Computed values

Formula & Space group & Method & Remark & Result \\
\hline
orthorhombic Na$_2$PdTeSe & Cmc2$_1$ & r2SCAN & without LO-TO splitting & maximum zone-center phonon frequency (no LO-TO splitting) 218 cm-1 \\
Hg$_{4}$Pd$_{2}$PrTl$_{3}$ & No. 139 & r2SCAN+rVV10 & 4f moments left out & total magnetic moment per atom 0.00 Bohr magnetons per atom \\
VFeP & Pnma & r2SCAN & - & heat of formation -0.71 eV/atom \\
SiClF2 & P-1 & r2SCAN & - & total magnetic moment per atom 0.00 Bohr magnetons per atom \\